Relaxed structures from a DFT study of a Si vacancy near the interface of SiO2 on Si(111)

They can include metastable forms and reference structures, such as a clean host or a free molecule. Learned potentials proposed many of the starting structures, and made any amorphous part.

A periodic cell (H6O85Si181, charge -4), relaxed in r2SCAN:
272
Lattice="11.5491 0 0 0 13.3358 0 -0.2515 0.7446 30.4363" pbc="T T T"
Si 9.411 3.617 0.553
Si 7.54 0.208 0.696
Si 9.527 10.265 0.699
Si 5.546 10.359 0.72
Si 11.386 0.294 0.755
Si 3.685 6.928 0.768
Si 11.523 6.895 0.755
Si 1.776 10.341 0.796
Si 3.665 0.398 0.94
Si 1.831 3.445 0.857
Si 7.539 6.835 0.86
Si 5.434 3.511 1.072
Si 7.519 2.468 1.441
Si 7.521 9.165 1.362
Si 11.301 2.529 1.464
Si 1.835 5.723 1.546
Si 9.541 5.797 1.485
Si 11.433 9.133 1.502
Si 3.684 9.166 1.52
Si 9.477 12.478 1.512
Si 5.58 5.796 1.619
Si 1.753 12.549 1.648
Si 5.597 12.542 1.567
Si 3.542 2.422 2.105
Si 0.053 2.384 3.808
Si 7.583 2.447 3.823
Si 9.565 5.801 3.849
Si 7.576 9.185 3.771
Si 1.834 5.772 3.905
Si 5.66 5.826 3.946
Si 11.433 9.139 3.853
Si 3.744 9.173 3.874
Si 5.618 12.522 3.924
Si 9.525 12.495 3.867
Si 1.762 12.739 4.053
Si 3.48 2.398 4.469
Si 9.576 1.42 4.556
Si 11.447 4.612 4.589
Si 7.622 4.687 4.595
Si 1.821 8.022 4.612
Si 9.491 8.042 4.59
Si 5.68 8.067 4.636
Si 3.651 11.409 4.622
Si 7.578 11.397 4.609
Si 11.48 11.372 4.586
Si 5.63 1.412 4.715
Si 3.758 4.711 4.757
Si 2.112 1.415 6.483
Si 9.639 1.378 6.913
Si -0.023 4.685 6.943
Si 11.487 11.393 6.937
Si 5.805 1.361 7.037
Si 7.667 4.71 6.959
Si 1.862 8.05 6.968
Si 5.731 8.076 6.991
Si 9.561 8.051 6.961
Si 3.79 11.387 6.979
Si 7.648 11.373 6.97
Si 3.803 4.767 7.075
Si 0.107 0.327 7.552
Si 3.818 0.296 7.718
Si 1.907 3.525 7.673
Si 9.595 3.593 7.726
Si -0.055 6.916 7.726
Si 1.85 10.273 7.739
Si 7.737 0.258 7.755
Si 5.748 3.608 7.757
Si 7.645 6.934 7.761
Si 3.801 6.984 7.788
Si 5.718 10.29 7.769
Si 9.581 10.276 7.756
Si -0.004 0.281 9.976
Si 1.888 3.575 10.044
Si 7.689 0.249 10.101
Si 3.811 0.281 10.093
Si 5.769 3.606 10.097
Si 9.595 3.604 10.078
Si -0.031 6.936 10.089
Si 3.807 6.946 10.126
Si 7.656 6.941 10.128
Si 1.86 10.255 10.092
Si 5.734 10.278 10.124
Si 9.591 10.28 10.116
Si -0.036 2.475 10.837
Si 1.878 12.48 10.837
Si 3.832 2.518 10.855
Si 7.691 2.471 10.864
Si 1.89 5.794 10.861
Si 5.726 5.815 10.899
Si 9.599 5.829 10.866
Si -0.056 9.139 10.921
Si 3.795 9.167 10.877
Si 7.669 9.174 10.904
Si 5.746 12.501 10.89
Si 9.624 12.513 10.881
Si -0.034 2.477 13.19
Si 3.851 2.54 13.206
Si 7.705 2.458 13.212
Si 1.91 5.805 13.234
Si 9.617 5.828 13.215
Si 3.795 9.156 13.213
Si 1.858 12.447 13.192
Si 5.722 5.797 13.259
Si -0.07 9.123 13.302
Si 7.674 9.167 13.264
Si 5.738 12.489 13.262
Si 9.562 12.493 13.277
Si 1.931 1.362 13.812
Si 7.701 4.689 13.912
Si 5.734 8.042 13.925
Si 5.759 1.401 13.983
Si -0.014 4.688 13.983
Si 1.902 8.024 14.017
Si -0.078 11.364 14.034
Si 3.8 11.359 13.99
Si 9.625 1.381 14.076
Si 3.807 4.721 14.149
Si 9.546 8.006 14.113
Si 7.639 11.36 14.13
Si 1.974 1.338 16.096
Si 7.733 4.654 16.228
Si 5.73 8.034 16.242
Si 5.76 1.409 16.327
Si 0.016 4.692 16.335
Si 3.769 11.337 16.342
Si 1.92 8.031 16.375
Si 11.407 11.356 16.395
Si 9.651 1.399 16.472
Si 9.505 7.944 16.515
Si 3.81 4.726 16.595
Si 7.576 11.331 16.559
Si 0.112 13.612 17.026
Si 3.85 13.577 17.003
Si 1.857 3.442 17.115
Si 5.837 3.632 17.122
Si 7.481 6.781 17.144
Si -0.003 6.912 17.13
Si 1.798 10.266 17.066
Si 7.652 13.635 17.132
Si 9.655 3.663 17.205
Si 5.589 10.148 17.244
Si 3.888 7.036 17.271
Si 9.515 10.172 17.275
H 3.813 13.611 18.485
O 0.572 13.776 18.631
O 1.57 2.991 18.714
O 6.939 6.46 18.715
O 1.68 10.3 18.715
O 7.461 0.513 18.775
O 6.163 3.856 18.751
O 9.765 3.879 18.866
O 4.165 7.415 18.898
O 5.283 9.834 18.879
O 9.548 10.003 18.949
Si 1.226 1.628 19.51
Si 0.19 6.803 19.452
Si 6.584 5.153 19.628
Si 4.567 8.705 19.822
H 1.216 5.82 19.877
O 10.273 6.264 20.022
O 0.627 8.262 20.096
Si 1.642 9.537 20.122
Si 9.546 4.809 20.178
O 7.949 11.688 20.175
Si 8.041 13.297 20.152
O 2.558 1.089 20.266
O 9.572 13.761 20.339
Si 8.906 10.399 20.368
O 7.952 4.884 20.457
O 3.171 9.17 20.511
O 0.16 1.909 20.699
O 5.332 5.341 20.67
O 5.554 8.459 21.122
O 8.015 9.233 21.053
O 1.137 10.607 21.227
O 7.232 0.567 21.391
Si 10.682 0.883 21.406
O 10.065 10.734 21.431
O 10.165 4.155 21.511
O 4.775 1.43 21.556
Si 3.174 1.478 21.691
O -0.092 12.897 21.916
Si 6.73 9.13 22.032
Si -0.092 11.282 22.003
O 2.701 2.969 22.134
Si 5.195 5.484 22.272
Si 6.042 0.896 22.39
O 10.049 1.758 22.626
O 1.404 6.82 22.583
O 6.318 10.589 22.604
O 6.644 6.054 22.683
O 3.951 6.428 22.759
O 2.669 13.784 22.849
Si 10.431 3.33 22.854
H 0.631 7.264 22.936
O 5.102 4.084 23.087
O 5.594 12.949 23.231
O 0.413 3.439 23.283
O 7.114 8.37 23.437
O 6.561 1.981 23.456
Si 1.983 3.393 23.529
O 0.012 10.851 23.547
Si 2.562 6.347 23.615
Si 6.047 11.552 23.866
Si 7.021 6.862 24.014
O 9.639 3.969 24.094
O 2.448 4.813 24.08
Si 5.95 3.269 24.194
Si 2.284 0.708 24.409
O 8.423 6.301 24.628
O 2.354 2.299 24.66
O 0.766 13.596 24.671
O 7.189 4.054 24.837
O 4.814 11.052 24.776
O 2.296 10.895 24.943
O 7.328 11.75 24.851
H 9.871 13.132 24.911
O 2.366 7.161 25.013
Si 0.714 10.598 24.967
Si 8.629 4.733 25.068
O 5.79 6.595 25.056
O 0.58 9.035 25.297
O 4.969 2.89 25.417
O 3.328 13.252 25.354
Si 3.554 11.662 25.584
Si 11.126 13.092 25.658
Si 1.459 7.945 26.107
O 0.008 11.565 26.052
Si 7.517 11.956 26.458
O 9.108 4.627 26.601
Si 5.726 6.273 26.657
O 8.927 11.292 26.899
O 7.454 13.516 26.854
O 11.003 0.676 26.959
Si 5.054 3.268 26.997
O 0.324 7.14 26.957
O 5.787 4.717 27.077
O 7.042 7.041 27.142
O 2.462 8.599 27.193
O 6.342 11.197 27.231
O 3.761 11.434 27.169
O 4.351 6.821 27.264
O 5.886 2.118 27.746
O 8.455 2.38 27.732
O 3.617 3.341 27.694
O 10.614 9.374 27.8
O 10.887 3.154 27.905
Si 9.362 3.695 27.915
Si 7.272 1.334 27.984
O 1.559 1.834 28.008
Si 5.006 10.831 28.032
Si -0.035 1.67 28.127
O 9.452 7.05 28.098
Si 10.893 7.786 28.099
Si 3.735 8.076 28.062
O 4.861 9.226 28.08
Si 9.293 10.275 28.113
O 8.054 9.234 28.247
Si 7.952 7.624 28.316
Si 2.672 2.679 28.833
O 9.037 4.441 29.304
O 7.3 0.737 29.469
O 11.078 1.01 29.521
O 0.004 7.601 29.543
O 3.33 7.646 29.54
O 9.431 11.115 29.47
O 5.074 11.399 29.52
O 1.98 3.867 29.693
O 7.218 7.222 29.67
H 1.542 11.097 29.732
O 3.467 1.625 29.769
H 4.868 4.203 30.045

A periodic cell (H6O85Si181, charge -3, net moment 1 μB), relaxed in r2SCAN:
272
Lattice="11.5491 0 0 0 13.3358 0 -0.2515 0.7446 30.4363" pbc="T T T"
Si 9.414 3.627 0.552
Si 7.543 0.212 0.696
Si 9.532 10.272 0.695
Si 5.55 10.365 0.718
Si 11.391 0.302 0.763
Si 3.686 6.937 0.765
Si 11.528 6.902 0.751
Si 1.781 10.368 0.831
Si 3.67 0.407 0.95
Si 1.835 3.45 0.857
Si 7.543 6.842 0.856
Si 5.443 3.523 1.066
Si 7.523 2.474 1.436
Si 7.527 9.17 1.357
Si 11.303 2.538 1.462
Si 1.838 5.728 1.543
Si 9.545 5.806 1.483
Si 11.438 9.141 1.501
Si 3.688 9.174 1.523
Si 9.482 12.483 1.511
Si 5.584 5.806 1.613
Si 5.601 12.546 1.569
Si 1.755 12.58 1.691
Si 3.554 2.435 2.101
Si 0.052 2.379 3.802
Si 7.59 2.453 3.817
Si 9.573 5.8 3.844
Si 7.582 9.181 3.767
Si 1.837 5.768 3.901
Si 5.666 5.829 3.94
Si 11.441 9.14 3.851
Si 3.745 9.172 3.875
Si 5.623 12.52 3.924
Si 9.524 12.495 3.866
Si 1.762 12.744 4.109
Si 3.501 2.405 4.461
Si 9.575 1.419 4.554
Si 11.452 4.606 4.586
Si 7.628 4.691 4.591
Si 1.825 8.018 4.613
Si 9.498 8.041 4.589
Si 5.683 8.069 4.636
Si 3.661 11.408 4.638
Si 7.581 11.392 4.609
Si 11.473 11.369 4.599
Si 5.642 1.41 4.714
Si 3.765 4.717 4.755
Si 2.121 1.367 6.427
Si 9.64 1.37 6.91
Si -0.015 4.673 6.939
Si 11.487 11.385 6.946
Si 5.811 1.352 7.036
Si 7.671 4.703 6.954
Si 1.866 8.042 6.967
Si 9.567 8.043 6.96
Si 5.735 8.064 6.991
Si 3.803 11.373 6.989
Si 7.652 11.365 6.971
Si 3.803 4.753 7.073
Si 0.111 0.324 7.546
Si 1.909 3.49 7.647
Si 3.822 0.285 7.708
Si 9.598 3.586 7.722
Si -0.05 6.905 7.725
Si 1.854 10.265 7.741
Si 7.74 0.25 7.756
Si 5.751 3.601 7.755
Si 7.65 6.926 7.76
Si 3.803 6.972 7.786
Si 5.727 10.275 7.777
Si 9.581 10.266 7.761
Si -0.001 0.277 9.973
Si 1.889 3.561 10.026
Si 3.806 0.275 10.087
Si 5.769 3.598 10.096
Si 9.594 3.597 10.074
Si -0.032 6.926 10.088
Si 3.807 6.94 10.125
Si 7.656 6.935 10.127
Si 1.858 10.247 10.093
Si 5.735 10.27 10.128
Si 9.589 10.27 10.12
Si 7.689 13.578 10.101
Si -0.037 2.471 10.833
Si 1.875 12.474 10.839
Si 3.829 2.511 10.852
Si 7.689 2.465 10.866
Si 1.89 5.783 10.855
Si 5.724 5.809 10.9
Si 9.596 5.821 10.867
Si -0.057 9.131 10.924
Si 3.793 9.161 10.879
Si 7.668 9.166 10.91
Si 5.742 12.496 10.889
Si 9.622 12.504 10.882
Si -0.041 2.474 13.186
Si 3.846 2.536 13.204
Si 7.699 2.456 13.215
Si 1.905 5.798 13.23
Si 9.612 5.826 13.217
Si 3.789 9.152 13.215
Si 1.856 12.444 13.193
Si 5.718 5.793 13.26
Si -0.073 9.121 13.305
Si 7.67 9.163 13.27
Si 5.733 12.487 13.262
Si 9.559 12.491 13.276
Si 1.923 1.362 13.816
Si 7.695 4.688 13.919
Si 5.727 8.04 13.933
Si 5.751 1.399 13.988
Si -0.021 4.686 13.988
Si 1.895 8.017 14.022
Si -0.083 11.363 14.039
Si 3.796 11.357 13.998
Si 9.617 1.379 14.082
Si 9.541 8.004 14.122
Si 7.632 11.361 14.134
Si 3.799 4.718 14.151
Si 1.961 1.337 16.101
Si 7.722 4.653 16.236
Si 5.748 1.407 16.334
Si 0.006 4.694 16.341
Si 5.719 8.032 16.25
Si 1.908 8.026 16.382
Si 3.76 11.337 16.35
Si 11.398 11.355 16.401
Si 9.639 1.397 16.48
Si 9.497 7.943 16.525
Si 3.799 4.724 16.6
Si 7.569 11.33 16.567
Si 0.101 13.611 17.039
Si 3.834 13.578 17.01
Si 1.844 3.442 17.124
Si 5.826 3.631 17.132
Si -0.014 6.911 17.144
Si 1.788 10.264 17.075
Si 7.639 13.634 17.145
Si 9.644 3.663 17.215
Si 7.469 6.78 17.155
Si 3.876 7.036 17.282
Si 5.579 10.146 17.253
Si 9.505 10.171 17.288
H 3.793 13.617 18.492
O 0.568 13.777 18.636
O 1.555 2.991 18.717
O 6.924 6.458 18.718
O 1.67 10.298 18.72
O 7.447 0.512 18.782
O 6.152 3.856 18.756
O 9.755 3.884 18.869
O 4.155 7.417 18.903
O 5.272 9.833 18.883
O 9.538 10.003 18.956
Si 1.217 1.629 19.522
Si 0.181 6.804 19.469
Si 6.572 5.152 19.639
Si 4.559 8.705 19.833
H 1.21 5.821 19.883
O 10.263 6.265 20.027
O 0.617 8.265 20.1
Si 1.633 9.54 20.133
Si 9.537 4.809 20.189
O 7.94 11.688 20.174
Si 8.032 13.297 20.161
O 2.551 1.093 20.27
O 9.564 13.761 20.337
Si 8.896 10.4 20.379
O 7.943 4.884 20.46
O 3.162 9.172 20.516
O 0.146 1.91 20.701
O 5.321 5.339 20.677
O 5.549 8.459 21.126
O 8.006 9.232 21.057
O 1.128 10.612 21.231
O 7.226 0.569 21.398
Si 10.669 0.884 21.411
O 10.058 10.736 21.436
O 10.157 4.154 21.517
O 4.771 1.431 21.557
Si 3.17 1.481 21.697
O -0.102 12.9 21.918
Si 6.723 9.129 22.041
Si -0.1 11.286 22.012
O 2.697 2.974 22.134
Si 5.188 5.483 22.282
Si 6.034 0.897 22.397
O 10.032 1.759 22.627
O 1.399 6.839 22.587
O 6.311 10.588 22.609
O 6.639 6.053 22.686
O 3.944 6.43 22.761
Si 10.424 3.328 22.861
H 0.628 7.281 22.948
O 2.662 13.787 22.853
O 5.095 4.084 23.097
O 5.585 12.947 23.232
O 0.408 3.425 23.281
O 7.11 8.368 23.443
O 6.552 1.98 23.463
Si 1.978 3.395 23.531
Si 2.554 6.354 23.617
O 0.006 10.856 23.554
Si 6.041 11.553 23.871
Si 7.018 6.86 24.019
O 9.639 3.97 24.101
O 2.431 4.819 24.077
Si 5.946 3.269 24.203
Si 2.281 0.713 24.415
O 8.419 6.299 24.635
O 2.355 2.304 24.662
O 0.761 13.604 24.678
O 7.188 4.052 24.843
O 4.811 11.053 24.784
O 2.292 10.898 24.948
O 7.324 11.754 24.852
H 9.867 13.137 24.919
O 2.366 7.164 25.017
Si 0.711 10.601 24.974
Si 8.626 4.732 25.075
O 5.785 6.591 25.059
O 0.576 9.037 25.301
O 4.968 2.892 25.429
O 3.324 13.255 25.358
Si 3.549 11.665 25.589
Si 11.123 13.095 25.665
Si 1.458 7.949 26.109
O 0.006 11.569 26.059
Si 7.515 11.959 26.459
O 9.108 4.624 26.607
Si 5.725 6.277 26.661
O 8.925 11.295 26.9
O 7.455 13.519 26.858
O 11.001 0.676 26.97
Si 5.06 3.273 27.006
O 0.325 7.142 26.96
O 5.792 4.722 27.087
O 7.037 7.052 27.143
O 2.46 8.605 27.196
O 6.342 11.201 27.236
O 3.758 11.438 27.175
O 4.35 6.822 27.27
O 3.624 3.345 27.708
O 5.891 2.124 27.757
O 8.462 2.377 27.751
O 10.615 9.377 27.802
O 10.891 3.154 27.921
Si 9.367 3.694 27.92
Si 7.274 1.334 27.988
O 1.564 1.836 28.007
Si 5.005 10.834 28.033
Si -0.03 1.669 28.132
O 9.452 7.053 28.097
Si 10.893 7.789 28.097
Si 3.733 8.081 28.061
O 4.86 9.23 28.088
Si 9.295 10.279 28.113
Si 7.953 7.629 28.314
O 8.056 9.24 28.259
Si 2.674 2.679 28.835
O 9.043 4.447 29.308
O 7.299 0.731 29.474
O 11.102 1.006 29.533
O 0.004 7.605 29.543
O 3.326 7.653 29.542
O 9.439 11.121 29.471
O 5.074 11.403 29.523
O 1.981 3.866 29.698
O 7.222 7.221 29.671
O 3.46 1.621 29.779
H 1.551 11.17 29.769
H 4.874 4.206 30.042

A periodic cell (H6O85Si181, charge -3, net moment 1 μB), relaxed in r2SCAN:
272
Lattice="11.5491 0 0 0 13.3358 0 -0.2515 0.7446 30.4363" pbc="T T T"
Si 9.469 3.593 0.568
Si 7.56 0.196 0.677
Si 11.389 0.27 0.686
Si 9.544 10.248 0.69
Si 1.802 10.271 0.713
Si 5.568 10.338 0.713
Si 1.891 3.42 0.835
Si -0.003 6.875 0.754
Si 3.712 6.914 0.768
Si 3.708 0.39 0.871
Si 7.568 6.816 0.865
Si 5.501 3.512 0.991
Si 7.562 2.455 1.428
Si 7.545 9.144 1.359
Si 11.371 2.482 1.468
Si 1.861 5.698 1.534
Si 9.572 5.775 1.493
Si 11.454 9.117 1.493
Si 3.705 9.152 1.52
Si 1.778 12.504 1.465
Si 5.621 12.525 1.545
Si 9.494 12.463 1.494
Si 5.606 5.78 1.61
Si 3.639 2.419 2.033
Si 0.069 2.272 3.828
Si 7.606 2.457 3.813
Si 7.592 9.146 3.767
Si 11.454 9.148 3.846
Si 1.716 12.756 3.834
Si 1.869 5.746 3.895
Si 9.614 5.746 3.853
Si 5.651 5.819 3.941
Si 3.727 9.217 3.873
Si 5.636 12.522 3.901
Si 9.503 12.477 3.85
Si 3.499 2.328 4.387
Si 9.567 1.386 4.577
Si -0.033 4.546 4.609
Si 7.633 4.696 4.594
Si 1.832 8.012 4.607
Si 9.527 8.011 4.585
Si 5.666 8.076 4.628
Si 7.574 11.362 4.603
Si 11.478 11.402 4.571
Si 3.627 11.492 4.599
Si 5.662 1.411 4.69
Si 3.774 4.647 4.742
Si 2.017 1.465 6.654
Si 9.621 1.375 6.939
Si -0.057 11.426 6.931
Si 5.779 1.366 7.026
Si -0.022 4.687 6.962
Si 7.661 4.719 6.958
Si 1.863 8.055 6.963
Si 5.721 8.088 6.984
Si 9.563 8.058 6.957
Si 3.763 11.432 6.965
Si 7.641 11.379 6.965
Si 3.8 4.755 7.062
Si 0.077 0.341 7.642
Si 9.585 3.599 7.731
Si -0.056 6.926 7.729
Si 1.843 10.285 7.73
Si 9.582 10.291 7.743
Si 3.785 0.327 7.752
Si 7.708 0.262 7.762
Si 1.896 3.566 7.75
Si 5.744 3.61 7.76
Si 7.638 6.948 7.756
Si 3.798 6.978 7.778
Si 5.696 10.311 7.752
Si -0.043 0.273 10.035
Si 3.802 0.285 10.12
Si 7.671 0.251 10.111
Si 1.88 3.599 10.1
Si 5.759 3.609 10.103
Si 9.583 3.61 10.083
Si -0.039 6.941 10.095
Si 3.8 6.952 10.122
Si 7.645 6.95 10.126
Si 1.849 10.264 10.088
Si 5.718 10.292 10.114
Si 9.58 10.287 10.111
Si -0.054 2.484 10.858
Si 3.825 2.526 10.877
Si 7.678 2.475 10.873
Si 1.883 5.819 10.892
Si 5.716 5.821 10.902
Si 9.586 5.836 10.868
Si -0.066 9.149 10.922
Si 3.783 9.176 10.872
Si 7.654 9.185 10.897
Si 1.861 12.485 10.857
Si 5.732 12.506 10.913
Si 9.59 12.505 10.92
Si -0.053 2.487 13.207
Si 3.842 2.55 13.224
Si 7.692 2.467 13.222
Si 9.605 5.839 13.218
Si 3.783 9.165 13.212
Si 1.848 12.453 13.207
Si 1.899 5.823 13.258
Si 5.712 5.807 13.262
Si -0.08 9.138 13.305
Si 7.661 9.18 13.263
Si 5.729 12.495 13.282
Si 9.536 12.494 13.305
Si 1.916 1.374 13.827
Si 7.69 4.7 13.92
Si 5.721 8.054 13.932
Si 5.747 1.41 14.002
Si -0.029 4.701 13.999
Si 1.888 8.041 14.034
Si 3.789 11.367 14.007
Si 9.606 1.389 14.095
Si 9.534 8.018 14.114
Si -0.093 11.375 14.05
Si 3.795 4.734 14.165
Si 7.62 11.366 14.161
Si 1.957 1.348 16.112
Si 7.72 4.664 16.237
Si 5.746 1.417 16.345
Si 5.715 8.046 16.25
Si 0.003 4.708 16.351
Si 1.906 8.042 16.392
Si 3.759 11.346 16.357
Si 11.396 11.365 16.412
Si 9.634 1.408 16.491
Si 9.494 7.953 16.515
Si 3.797 4.736 16.611
Si 7.566 11.335 16.588
Si 0.096 13.622 17.047
Si 3.832 13.587 17.017
Si 1.84 3.454 17.134
Si 5.825 3.643 17.137
Si 7.469 6.794 17.148
Si -0.018 6.926 17.147
Si 1.788 10.277 17.086
Si 9.641 3.675 17.221
Si 7.637 13.644 17.154
Si 3.875 7.048 17.287
Si 5.577 10.156 17.264
Si 9.508 10.173 17.293
H 3.795 13.619 18.498
O 0.561 13.788 18.645
O 1.548 3.003 18.726
O 6.93 6.475 18.715
O 1.673 10.312 18.73
O 7.45 0.525 18.792
O 6.16 3.871 18.76
O 9.751 3.896 18.877
O 4.155 7.429 18.907
O 5.267 9.845 18.892
O 9.556 9.979 18.958
Si 1.217 1.637 19.529
Si 0.181 6.817 19.471
Si 6.577 5.171 19.637
Si 4.557 8.715 19.84
H 1.215 5.835 19.876
O 10.268 6.274 20.038
O 0.618 8.276 20.108
Si 1.634 9.55 20.14
O 7.965 11.682 20.143
Si 9.537 4.821 20.196
Si 8.043 13.292 20.16
O 2.557 1.101 20.266
O 9.567 13.775 20.349
Si 8.909 10.391 20.375
O 7.943 4.905 20.466
O 3.161 9.177 20.526
O 0.154 1.914 20.718
O 5.323 5.366 20.667
O 5.548 8.47 21.132
O 8.008 9.236 21.059
O 1.134 10.624 21.237
O 7.229 0.524 21.407
Si 10.672 0.891 21.426
O 10.062 10.733 21.438
O 4.782 1.423 21.549
O 10.151 4.161 21.524
Si 3.181 1.478 21.693
O -0.109 12.901 21.932
Si 6.724 9.145 22.042
Si -0.099 11.287 22.019
O 2.711 2.967 22.142
Si 5.191 5.502 22.272
Si 6.043 0.892 22.396
O 10.043 1.77 22.644
O 1.39 6.799 22.594
O 6.316 10.612 22.597
O 6.638 6.081 22.682
O 3.941 6.435 22.758
O 2.678 13.777 22.843
Si 10.432 3.341 22.87
H 0.605 7.214 22.958
O 5.111 4.095 23.07
O 0.42 3.449 23.276
O 5.586 12.966 23.265
O 6.584 1.997 23.428
Si 1.988 3.389 23.536
O 7.104 8.393 23.45
Si 2.558 6.339 23.622
O 0.009 10.844 23.558
Si 6.047 11.559 23.874
Si 7.017 6.88 24.018
O 9.658 3.991 24.115
O 2.462 4.804 24.093
Si 5.964 3.277 24.171
Si 2.283 0.696 24.402
O 8.42 6.319 24.63
O 0.764 13.576 24.644
O 2.343 2.286 24.663
O 7.196 4.067 24.821
O 4.819 11.046 24.782
O 2.301 10.875 24.948
O 7.335 11.747 24.85
H 9.87 13.091 24.879
O 2.369 7.155 25.017
Si 0.718 10.586 24.974
Si 8.628 4.752 25.072
O 5.786 6.606 25.059
O 0.576 9.024 25.305
O 4.981 2.878 25.385
O 3.319 13.24 25.354
Si 3.554 11.652 25.586
Si 11.123 13.074 25.629
Si 1.463 7.937 26.111
O 0.018 11.56 26.057
Si 7.532 11.957 26.455
O 9.086 4.647 26.613
Si 5.722 6.267 26.655
O 7.489 13.52 26.846
O 10.992 0.682 26.912
O 8.936 11.28 26.896
Si 5.058 3.255 26.964
O 0.333 7.126 26.963
O 5.782 4.706 27.058
O 7.037 7.027 27.154
O 2.465 8.595 27.198
O 6.353 11.212 27.237
O 3.766 11.429 27.172
O 4.348 6.807 27.272
O 3.608 3.318 27.639
O 5.896 2.112 27.717
O 8.466 2.394 27.752
O 10.911 3.167 27.832
O 10.622 9.361 27.802
Si 9.386 3.702 27.905
Si 7.285 1.338 27.97
O 1.554 1.794 28.013
Si 5.016 10.823 28.024
Si -0.047 1.673 28.077
O 9.459 7.038 28.094
Si 10.9 7.773 28.097
Si 3.743 8.075 28.057
O 4.877 9.218 28.06
Si 9.3 10.262 28.107
O 8.059 9.223 28.25
Si 7.96 7.612 28.315
Si 2.685 2.658 28.791
O 9.124 4.423 29.324
O 7.299 0.734 29.456
O 10.997 1.039 29.464
O 0.009 7.588 29.545
O 3.347 7.66 29.544
O 9.442 11.103 29.466
O 5.082 11.374 29.521
O 3.525 1.618 29.706
O 1.998 3.843 29.663
O 7.249 7.201 29.68
H 1.565 10.939 29.653
H 5 4.236 29.951
